Calculations on AgGaS2(101) (I-42d)/ZnSiAs2(101) (I-42d) with r2SCAN+rVV10 (remark: this method missed its lab check) yield a valence offset (film less substrate) of -1.22 eV and a conduction offset (film less substrate) of -0.97 eV.

With r2SCAN+rVV10 with HSE06 band edges, we obtain for Cu(111) on YAlO3(100) (orthorhombic perovskite structure) an electron barrier of 3.36 eV.

Calculations on the a-HfO2–Al3Pt interface with DFT (r2SCAN) (remark: a learned potential made the glass) yield a work function of the parted electrode of 4.145 eV and a unrelaxed work of separation of 2.216 J/m².

With r2SCAN+rVV10 with HSE06 band edges, we obtain for Li3TaO4(001) (C2/c)/NbRuSb(100) (F-43m) a valence offset (film less substrate) of -2.84 eV and a conduction offset (film less substrate) of 2.32 eV.

With HSE06+SOC, we obtain for In0.375Al0.625P0.75Sb0.25/GaAs on GaAs(110) an electron barrier from the first layer into the second of 0.024 eV, a hole barrier from the first layer into the second of 0.015 eV, a calculated first layer's gap of 1.266 eV and a calculated second layer's gap of 1.304 eV.

Calculations on Ba3Ir on amorphous HfO2 with DFT (r2SCAN) (remark: a learned potential made the glass) yield a work function of the parted electrode of 2.310 eV.

Calculations on a C(0001) (P6_3/mmc)/LaSF(001) (P4/nmm) stack with r2SCAN+rVV10 (remark: this method failed a lab check: work of separation) yield a work of separation of 0.29 J/m².

Calculations on SiO2(001) (P4_12_12)/AlF3(01-12) (R-3c) with r2SCAN+rVV10 with HSE06 band edges yield a valence offset (film less substrate) of 2.02 eV and a conduction offset (film less substrate) of -1.17 eV.

With r2SCAN+rVV10, we obtain for a BaZrN2(001) (P4/nmm)/Bi2O2Te(103) (I4/mmm) stack a work of separation of 0.96 J/m², a shortest distance across of 2.22 Å and an interface dipole of -2.04 eV.

Calculations on As_Si at the C54-TiSi2(111)/Si(001) interface (1.12×10¹⁴ per cm²) with hybrid DFT (HSE06) (remark: an idealized interface; the same calculation in r2SCAN failed its lab check) yield a segregation energy (from the interior of Si) of -0.94 eV, a segregation energy (from the interior of C54-TiSi2) of -0.32 eV, a partition energy (inside C54-TiSi2 less inside Si) of -0.62 eV and a shift of the electron barrier (doped less clean) of 0.01 eV.

With r2SCAN+rVV10, we obtain for an YSi2(001) (I4_1/amd)/As2Te3(100) (C2/m) stack a shortest distance across of 2.93 Å and an interface dipole of 0.18 eV.

With r2SCAN+rVV10, we obtain for an YSi2(10-11) (P6/mmm)/HfO2(010) (Pbca) stack a shortest distance across of 2.20 Å and an interface dipole of 0.09 eV.